Calculated properties

crystal; system; theory; remark; result
cleavage of the In–P bond by aqueous OH⁻ in the In(OH)2(H2O)-PH2 cluster model of InP; 3 additional explicit water molecules, 1 M etchant, hydrolysis; DLPNO-CCSD(T)/CBS//B3LYP-D4 plus ωB97M-V/SMD solvation; "this method missed its lab check; the change with temperature is unreliable; the metal has fewer neighbors than in many solids, so may react far more easily than its film; the metal may hold too few waters; ωB97M-V's barriers on metals are below measured ones"; base-10 logarithm of the per-bond Eyring rate in s⁻¹ at 80 °C and an etchant concentration of 1 mol L⁻¹ -3.2
oxidation of the Si–Si bond in the silicon cluster model Si(OH)3–SiH2SiH3 by aqueous peracetic acid; reactants plus 3 explicit H2O, etchant conc. 1 M, multistep oxidative route; ωB97M-V/C-PCM//B3LYP-D4; "this method missed its lab check; the change with temperature is unreliable"; base-10 logarithm of the per-bond Eyring rate in s⁻¹ at 80 °C and an etchant concentration of 1 mol L⁻¹ -0.5
aqueous hydrolysis of the silicon model compound Si(SiH3)F2-SiH3 at the Si-Si bond; 4 additional explicit water molecules, pure water, associative mechanism; LC-ωPBE-D3(BJ)/SMD//B3LYP-D4; "this method missed its lab check; the change with temperature is unreliable"; "log10 of the pseudo-first-order Eyring rate constant per bond in s⁻¹ at 80 °C in pure water -1.9; log10 of the pseudo-first-order Eyring rate constant per bond in s⁻¹ at 160 °C in pure water -1.0"
Ge-O bond breaking by F⁻(aq) in GeO2 modeled as a Ge(OGeH3)2(OH)-OGeH3 cluster; with 3 extra explicit water molecules and 1 M etchant, via an associative route; ωB97M-V/C-PCM//B3LYP-D4; "this method missed its lab check; the change with temperature is unreliable"; base-10 logarithm of the per-bond Eyring rate in s⁻¹ at 80 °C and an etchant concentration of 1 mol L⁻¹ 1.8
the aqueous oxidation of the Si-Si bond of SiH(SiH3)2-SiH3 (a cluster model of silicon) by HO2⁻; 2 further explicit waters, etchant at 1 mol/L, multistep oxidation; r2SCAN-D4/SMD//B3LYP-D4; "this method missed its lab check; the change with temperature is unreliable"; base-10 logarithm of the per-bond Eyring rate in s⁻¹ at 80 °C and an etchant concentration of 1 mol L⁻¹ 6.3
oxidation of the Si-Si bond in the SiH3-SiH3 cluster (a model for silicon) by H2SO5 in aqueous medium; one-step oxidation by 1 molar preassociated etchant with 3 added explicit waters; PBE0-D3(BJ)/SMD//B3LYP-D4; this method missed its lab check; log10(k_Eyring/s⁻¹) per bond at 25 °C with 1 mol/L pre-associated etchant -7.9
hydrolysis of the Si–N bond in the silicon nitride cluster model SiF3-NHSi(OH)3 by water in aqueous solution; 3 additional explicit water molecules, pure water, associative mechanism; PBE0-D3(BJ)/SMD//B3LYP-D4; "this method missed its lab check; the change with temperature is unreliable; ωB97M-V's Si-N barriers are far below those from measured etch rates"; "log10 of the pseudo-first-order Eyring rate constant per bond in s⁻¹ at 80 °C in pure water 9.1; log10 of the pseudo-first-order Eyring rate constant per bond in s⁻¹ at 160 °C in pure water 8.3"
aqueous-phase Si–Cl cleavage through HF attack on a Si(SiH3)3–Cl cluster representing silicon after halogen etching; with 4 extra explicit water molecules and 1 M etchant, via an associative route; PBE0-D3(BJ)/SMD//B3LYP-D4; "this method missed its lab check; the change with temperature is unreliable"; base-10 logarithm of the per-bond Eyring rate in s⁻¹ at 80 °C and an etchant concentration of 1 mol L⁻¹ 4.2
the aqueous cleavage of the Si-Si bond of Si(SiH3)F2-SiH3 (a cluster model of silicon) by HF2⁻; 6 further explicit waters, etchant at 1 mol/L, associative path; ωB97M-V/C-PCM//B3LYP-D4; "this method missed its lab check; the change with temperature is unreliable; rough, as its top isn't a saddle; B3LYP-D4 and ωB97M-V disagree, so the saddle may be misplaced"; base-10 logarithm of the per-bond Eyring rate in s⁻¹ at 80 °C and an etchant concentration of 1 mol L⁻¹ 3.8
Si–N bond cleavage in SiH3–NHSiH3 (cluster model of H-rich nitride or polysilazane) by H3PO4 in aqueous solution; with 3 extra explicit water molecules and 1 M etchant, via an associative route; ωB97M-V/C-PCM//B3LYP-D4; "this method missed its lab check; the change with temperature is unreliable; rough, as its top isn't a saddle; ωB97M-V's Si-N barriers are far below those from measured etch rates"; "base-10 logarithm of the per-bond Eyring rate in s⁻¹ at 80 °C and an etchant concentration of 1 mol L⁻¹ 2.6; base-10 logarithm of the per-bond Eyring rate in s⁻¹ at 160 °C and an etchant concentration of 1 mol L⁻¹ 2.7"
acid hydrolysis by H3O⁺ of the Si–H bond of the silicon model cluster Si(SiH3)(OH)2–H in water; extra explicit H2O: 3, etchant: 1 mol/L, pathway: direct, no adduct; LC-ωPBE-D3(BJ)/SMD//B3LYP-D4; "this method missed its lab check; the change with temperature is unreliable; probably too high, as the hydronium must stay beside the bond"; "base-10 logarithm of the per-bond Eyring rate in s⁻¹ at 80 °C and an etchant concentration of 1 mol L⁻¹ -5.8; base-10 logarithm of the per-bond Eyring rate in s⁻¹ at 160 °C and an etchant concentration of 1 mol L⁻¹ -4.1"
Si–H bond oxidation by peracetic acid (PAA) in water for the Si(GeH3)(SiH3)2-H cluster model of SiGe; +3 explicit H2O, 1 M etchant, 1-step oxidation; r2SCAN-D4/SMD//B3LYP-D4; "this method missed its lab check; the change with temperature is unreliable; another saddle is lower in this method"; base-10 logarithm of the per-bond Eyring rate in s⁻¹ at 80 °C and an etchant concentration of 1 mol L⁻¹ -2.8
aqueous cleavage of the Zn-O bond of Zn(OH)(H2O)2-OSn(OH)3 (a cluster model of an oxide of In, Ga, Zn or Sn, such as IGZO or ITO) by HF with H3O⁺; 3 extra explicit H2O, [preassociated etchant] = 1 M, via initial coordination of the entering group to the metal; ωB97M-V/C-PCM//B3LYP-D4; "this method missed its lab check; the change with temperature is unreliable; the metal has fewer neighbors than in many solids, so may react far more easily than its film; the metal may hold too few waters; ωB97M-V's barriers on metals are below measured ones; forms with a further bridge, which can be much lower, were left out"; log10(k_Eyring/s⁻¹) per bond at 80 °C with 1 mol/L pre-associated etchant 4.7
the aqueous cleavage of the Si-O bond of SiF3-OAl(OH)3⁻ (a cluster model of a silicate of Al) by OH⁻; 3 further explicit waters, etchant at 1 mol/L, associative path; r2SCAN-D4/SMD//B3LYP-D4; "this method missed its lab check; the change with temperature is unreliable; continuum solvation is poor at so high a charge; the metal has fewer neighbors than in many solids, so may react far more easily than its film; the metal may hold too few waters; forms with a further bridge, which can be much lower, were left out"; base-10 logarithm of the per-bond Eyring rate in s⁻¹ at 80 °C and an etchant concentration of 1 mol L⁻¹ 2.9
aqueous oxidation of the Si-H bond of Si-H at a corner of a ten-atom cage cut from silicon and capped with H, as on a (111) face (a cluster model of silicon) by H2O2 with NH3; stepwise oxidation mechanism, with 3 additional explicit waters, etchant as a preformed complex at 1 M; PBE0-D3(BJ)/SMD//B3LYP-D4; "this method missed its lab check; the change with temperature is unreliable"; log10(k_Eyring/s⁻¹) per bond at 80 °C with 1 mol/L pre-associated etchant -3.5
the aqueous cleavage of the Si-Si bond of SiH2(NH2)-SiH3 (a cluster model of silicon-rich nitride) by HF; 3 further explicit waters, etchant at 1 mol/L, associative path; PBE0-D3(BJ)/SMD//B3LYP-D4; "this method missed its lab check; the change with temperature is unreliable; probably overstates the barrier, as another protonated group would leave first"; base-10 logarithm of the per-bond Eyring rate in s⁻¹ at 80 °C and an etchant concentration of 1 mol L⁻¹ 0.0
breaking of the Si-O bond in Si(OH)3-OB(OH)3⁻ (a model cluster for borosilicate glass) by H2PO4⁻ in aqueous solution; with 3 extra explicit water molecules and 1 M etchant, via an associative route; PBE0-D3(BJ)/SMD//B3LYP-D4; "this method missed its lab check; the change with temperature is unreliable; continuum solvation is poor at so high a charge"; "base-10 logarithm of the per-bond Eyring rate in s⁻¹ at 80 °C and an etchant concentration of 1 mol L⁻¹ 4.6; base-10 logarithm of the per-bond Eyring rate in s⁻¹ at 160 °C and an etchant concentration of 1 mol L⁻¹ 4.1"
cleavage by HF2⁻ of the Si–N bond of Si(SiH3)3–NHSiH3, a silicon-rich silicon nitride cluster, in aqueous medium; with 3 extra explicit water molecules and 1 M etchant, via an associative route; PBE0-D3(BJ)/SMD//B3LYP-D4; "this method missed its lab check; the change with temperature is unreliable; ωB97M-V's Si-N barriers are far below those from measured etch rates"; base-10 logarithm of the per-bond Eyring rate in s⁻¹ at 80 °C and an etchant concentration of 1 mol L⁻¹ 3.3
splitting of the silicon model compound SiH(SiH3)F-SiH3 at the Si-Si bond by the NH2O⁻ anion in water; with 3 extra explicit water molecules and 1 M etchant, via an associative route; PBE0-D3(BJ)/SMD//B3LYP-D4; "this method missed its lab check; the change with temperature is unreliable"; base-10 logarithm of the per-bond Eyring rate in s⁻¹ at 80 °C and an etchant concentration of 1 mol L⁻¹ 3.9
cleavage of the Sc–O bond by aqueous HF2⁻ in the ScF2(H2O)-OSc(OH)2(H2O) cluster model of Sc2O3; with 3 extra explicit water molecules and 1 M etchant, route where the new group first attaches to the metal; PBE0-D3(BJ)/SMD//B3LYP-D4; "this method missed its lab check; the change with temperature is unreliable; the metal has fewer neighbors than in many solids, so may react far more easily than its film; the metal may hold too few waters; ωB97M-V's barriers on metals are below measured ones; forms with a further bridge, which can be much lower, were left out"; base-10 logarithm of the per-bond Eyring rate in s⁻¹ at 80 °C and an etchant concentration of 1 mol L⁻¹ 7.5
aqueous-phase scission of the Si-N linkage of the cluster Si(OH)3-N(SiH3)2 (model for Si3N4) by AcOH; with 3 extra explicit water molecules and 1 M etchant, via an associative route; LC-ωPBE-D3(BJ)/SMD//B3LYP-D4; "this method missed its lab check; the change with temperature is unreliable; ωB97M-V's Si-N barriers are far below those from measured etch rates"; base-10 logarithm of the per-bond Eyring rate in s⁻¹ at 80 °C and an etchant concentration of 1 mol L⁻¹ -0.6
Ti-O bond breaking by H3PO4(aq) in TiO2 modeled as a Ti(OH)3-OTi(OH)3 cluster; with 2 extra explicit water molecules and 1 M etchant, route where the new group first attaches to the metal; PBE0-D3(BJ)/SMD//B3LYP-D4; "this method missed its lab check; the change with temperature is unreliable; B3LYP-D4 and ωB97M-V disagree, so the saddle may be misplaced; the metal has fewer neighbors than in many solids, so may react far more easily than its film; the metal may hold too few waters; ωB97M-V's barriers on metals are below measured ones; forms with a further bridge, which can be much lower, were left out"; "base-10 logarithm of the per-bond Eyring rate in s⁻¹ at 80 °C and an etchant concentration of 1 mol L⁻¹ 4.7; base-10 logarithm of the per-bond Eyring rate in s⁻¹ at 160 °C and an etchant concentration of 1 mol L⁻¹ 6.3"
the aqueous cleavage of the Si-O bond of SiF3-OAl(OH)3⁻ (a cluster model of a silicate of Al) by HF with H3O⁺; 3 further explicit waters, etchant at 1 mol/L, its parts already together, associative path; r2SCAN-D4/SMD//B3LYP-D4; "this method missed its lab check; the change with temperature is unreliable; the metal has fewer neighbors than in many solids, so may react far more easily than its film; the metal may hold too few waters; forms with a further bridge, which can be much lower, were left out"; log10(k_Eyring/s⁻¹) per bond at 80 °C with 1 mol/L pre-associated etchant 6.8
HF/H3O⁺ cleavage of the Si–H bond of the silicon model cluster SiH2(SiH3)–H in water; 3 additional explicit water molecules, 1 M preassociated etchant, direct pathway without adduct formation; PBE0-D3(BJ)/SMD//B3LYP-D4; "this method missed its lab check; the change with temperature is unreliable"; log10(k_Eyring/s⁻¹) per bond at 80 °C with 1 mol/L pre-associated etchant -2.7
aqueous cleavage of the Si-C bond of Si(OH)2-CH2 in the ring Si(OH)2CH2(SiH2CH2) (a cluster model of SiC or SiCO) by OH⁻; with 3 extra explicit water molecules and 1 M etchant, via an associative route; LC-ωPBE-D3(BJ)/SMD//B3LYP-D4; "this method missed its lab check; the change with temperature is unreliable"; base-10 logarithm of the per-bond Eyring rate in s⁻¹ at 80 °C and an etchant concentration of 1 mol L⁻¹ 2.8
aqueous cleavage of the Ge-Ge bond of Ge(OH)-Ge at a corner of a ten-atom cage cut from germanium and capped with H, as on a (111) face (a cluster model of germanium) by water; 3 additional explicit water molecules, pure water, associative mechanism; PBE0-D3(BJ)/SMD//B3LYP-D4; "this method missed its lab check; the change with temperature is unreliable; ωB97M-V's barriers for Ge and SiGe are far above those from measured etch rates"; "log10 of the pseudo-first-order Eyring rate constant per bond in s⁻¹ at 80 °C in pure water -8.7; log10 of the pseudo-first-order Eyring rate constant per bond in s⁻¹ at 160 °C in pure water -6.3"
aqueous cleavage of the Si-O bond of Si-OH at a corner of the cube Si8O12, whose other corners bear H (a cluster model of SiO2) by water; 3 additional explicit water molecules, pure water, associative mechanism; ωB97M-V/C-PCM//B3LYP-D4; "this method missed its lab check; the change with temperature is unreliable"; "log10 of the pseudo-first-order Eyring rate constant per bond in s⁻¹ at 80 °C in pure water -5.1; log10 of the pseudo-first-order Eyring rate constant per bond in s⁻¹ at 160 °C in pure water -3.6"
the aqueous oxidation of the Si-H bond of SiH(GeH3)2-H (a cluster model of SiGe) by ClO⁻; 3 further explicit waters, etchant at 1 mol/L, multistep oxidation; PBE0-D3(BJ)/SMD//B3LYP-D4; "this method missed its lab check; the change with temperature is unreliable; only the oxidant's O transfer was searched, and its Cl transfer may be much faster"; base-10 logarithm of the per-bond Eyring rate in s⁻¹ at 80 °C and an etchant concentration of 1 mol L⁻¹ -0.2
Ge–Ge bond oxidation in GeH(GeH3)2-GeH3 (a germanium cluster model) by H2SO5 in aqueous solution; one-step oxidation by 1 molar preassociated etchant with 3 added explicit waters; r2SCAN-D4/SMD//B3LYP-D4; "this method missed its lab check; the change with temperature is unreliable; B3LYP-D4 and ωB97M-V disagree, so the saddle may be misplaced; ωB97M-V's barriers for Ge and SiGe are far above those from measured etch rates"; "log10(k_Eyring/s⁻¹) per bond at 80 °C with 1 mol/L pre-associated etchant -0.8; log10(k_Eyring/s⁻¹) per bond at 130 °C with 1 mol/L pre-associated etchant -0.2"
the aqueous oxidation of the Si-H bond of Si(OH)-H on an edge of a ten-atom cage cut from silicon and capped with H, as on a (100) face (a cluster model of silicon) by H2O2 with HCl; 3 further explicit waters, etchant at 1 mol/L, its parts already together, multistep oxidation; LC-ωPBE-D3(BJ)/SMD//B3LYP-D4; "this method missed its lab check; the change with temperature is unreliable"; log10(k_Eyring/s⁻¹) per bond at 80 °C with 1 mol/L pre-associated etchant -7.0
Si–Si bond scission in SiHF2-SiH3 (Si cluster model) by aqueous F⁻ in the presence of NH4⁺; associative route in 1 M pre-associated etchant with 3 extra explicit solvent waters; DLPNO-CCSD(T)/CBS//B3LYP-D4 plus ωB97M-V/SMD solvation; "this method missed its lab check; the change with temperature is unreliable"; log10(k_Eyring/s⁻¹) per bond at 80 °C with 1 mol/L pre-associated etchant 1.4
Si-Ge bond breaking by F⁻(aq) in SiGe modeled as a SiH2F-GeH3 cluster; with 3 extra explicit water molecules and 1 M etchant, via an associative route; LC-ωPBE-D3(BJ)/SMD//B3LYP-D4; "this method missed its lab check; the change with temperature is unreliable; ωB97M-V's barriers for Ge and SiGe are far above those from measured etch rates"; base-10 logarithm of the per-bond Eyring rate in s⁻¹ at 80 °C and an etchant concentration of 1 mol L⁻¹ 2.9